wurtzite gallium nitride, manganese–germanium complex (Mn$_{Ga}$–Ge$_{Ga}$), total magnetic moment 4 μB for q = +1 and 5 μB for q = 0 by r²SCAN (remark: such energies were too low in their lab check) => vertical emission energy for radiative capture of an electron by the defect in charge state +1 0.72 eV, vertical optical transition energy for electron ionization at q = 0 1.91 eV, photon energy of vertical emission on hole capture at charge 0, if radiative 0.45 eV, vertical valence-band-to-defect transition energy, initial charge +1 1.65 eV
hydroxylated bixbyite In$_{2}$O$_{3}$(111) with 3.4 bridging OH/nm², reaction OH* + AcOH → OAc* + H2O (surface group's replacement), 1.78 nm² surface cell by r2SCAN+rVV10 (remark: not checked against measurements; no saddle was found; the barrier from the intact adsorbed state is unknown; the product isn't quite the equation's) => barrier height with respect to the start of the path 0.00 eV, effective energy barrier including the desorption step (largest climb from any state to any later state) 0.81 eV